Calculated properties

Q: What does CCSD(T)//ωB97X-D3(BJ) give for the gas-phase ligand exchange InCl3 + Si2H6 → InHCl2 + SiH3SiH2Cl (remark: not checked against measurements)?
A: The reaction enthalpy ΔH_r (298 K) is 7.9 kJ mol⁻¹.

Q: What does PW6B95-D3(BJ)//ωB97X-D3(BJ) give for the insertion reaction Ti(CH3)Cl3 + SiH2 → Ti(SiH2CH3)Cl3 in the gas phase (remark: the same calculation in ωB97M-V missed its lab check on transition metals' reaction enthalpies)?
A: The reaction enthalpy ΔH_r (298 K) is -234.1 kJ mol⁻¹.

Task: estimate the ωB97M-V//PBE0-D3(BJ) result for the gas-phase reaction Ti(NEt2)4 + H2 → TiH(NEt2)3 + HNEt2 (remark: not checked against measurements).
Answer: ΔrH(298 K) 70.5 kJ mol⁻¹, Δ_rG (298 K, 1 bar) 50 kJ mol⁻¹, Δ_rG (500 K, 1 bar) 35 kJ mol⁻¹ and Δ_rG (700 K, 1 bar) 22 kJ mol⁻¹

Task: estimate the PBE0-D3(BJ)//ωB97X-D3(BJ) result for the insertion reaction NbF5 + SiH2 → Nb(SiH2F)F4 in the gas phase (remark: the same calculation in ωB97M-V missed its lab check on transition metals' reaction enthalpies).
Answer: reaction enthalpy ΔH_r (298 K) -204.2 kJ mol⁻¹

Q: What does CCSD(T)//ωB97X-D3(BJ) give for the gas-phase addition VOCl3 + BH3 → VH(BH2O)Cl3 (remark: not checked against measurements)?
A: The reaction enthalpy ΔH_r (298 K) is -14.3 kJ mol⁻¹.

Task: estimate the rev-vdW-DF2//PBE0-D3(BJ) result for the gas-phase reaction Ir(acac)(CO)2 → Ir(CO)2 + acac (acac: acetylacetonate) (remark: not checked against measurements; spin-orbit coupling is treated only roughly).
Answer: heat of reaction, ΔH, at 298 K 447.6 kJ mol⁻¹

Q: What does ωB97M-V//PBE0-D3(BJ) give for the gas-phase reaction Si(CH3)3(OC(CH3)(CHC(CH3)(O))) → Si(CH3)3(OH) + CH3C(O)CHCCH2 (remark: not checked against measurements)?
A: The heat of reaction, ΔH, at 298 K is 124.5 kJ mol⁻¹.

Task: estimate the ωB97M-V//ωB97X-D3(BJ) result for the gas-phase reaction SiCl(CH3)3 + Si(OOH)(OSiH3)3 → Si(CH3)3(OOSi(OSiH3)3) + HCl (second reactant: a molecular model of a hydroperoxide; surface modeled: silica) (remark: not checked against measurements).
Answer: reaction enthalpy ΔH_r (298 K) -6.4 kJ mol⁻¹, reaction Gibbs energy Δ_rG at 100 °C and 1 bar 9.6 kJ mol⁻¹, reaction Gibbs energy Δ_rG at 200 °C and 1 bar 14.5 kJ mol⁻¹, reaction Gibbs energy Δ_rG at 300 °C and 1 bar 19.5 kJ mol⁻¹ and reaction Gibbs energy Δ_rG at 400 °C and 1 bar 24.5 kJ mol⁻¹

Task: estimate the rev-vdW-DF2//PBE0-D3(BJ) result for the gas-phase reaction Ru(cymene)(tmm) → Ru(cymene) + tmm (cymene: p-cymene, tmm: trimethylenemethane) (remark: not checked against measurements; a species has a lower, rearranged form).
Answer: heat of reaction, ΔH, at 298 K 527.0 kJ mol⁻¹

Task: estimate the r2SCAN-D4//ωB97X-D3(BJ) result for the gas-phase oxidative addition Rh(MeCp) + H2O → RhH(MeCp)(OH) (remark: the same calculation in ωB97M-V missed its lab check on transition metals' reaction enthalpies).
Answer: reaction enthalpy ΔH_r (298 K) -164.4 kJ mol⁻¹

Q: What does CCSD(T)//PBE0-D3(BJ) give for the gas-phase reaction CH3CCH → CH2CCH + H?
A: The heat of reaction, ΔH, at 298 K is 382.7 kJ mol⁻¹.

Task: estimate the r2SCAN-D4//ωB97X-D3(BJ) result for the gas-phase reaction MoF6 + Si(OH)(NH2)3 → Mo(OSi(NH2)3)F5 + HF (second reactant: a molecular model of a silanol on nitride; surface modeled: silicon nitride) (remark: not checked against measurements).
Answer: reaction enthalpy ΔH_r (298 K) -33.0 kJ mol⁻¹

Task: estimate the CCSD(T)//PBE0-D3(BJ) result for the gas-phase reaction CH2CCH2 → CH2CCH + H.
Answer: heat of reaction, ΔH, at 298 K 379.2 kJ mol⁻¹

Q: What does r2SCAN-D4//PBE0-D3(BJ) give for the gas-phase reaction WOBr → WBr + O (remark: not checked against measurements)?
A: The heat of reaction, ΔH, at 298 K is 731.0 kJ mol⁻¹.

Task: estimate the ωB97M-V//PBE0-D3(BJ) result for the gas-phase reaction BH2OCH(CH2N(CH3)2)(CH3) → BH2OCH(CH2NCH3)(CH3) + CH3 (remark: not checked against measurements).
Answer: heat of reaction, ΔH, at 298 K 301.9 kJ mol⁻¹

Q: What does PBE0-D3(BJ) give for the gas-phase reaction Hf(OMe)4 + H2O → Hf(OH)(OMe)3 + MeOH (remark: not checked against measurements)?
A: The ΔrH(298 K) is 9.2 kJ mol⁻¹ and the ΔS_rxn at 298 K and 1 bar is 49 J/(mol K).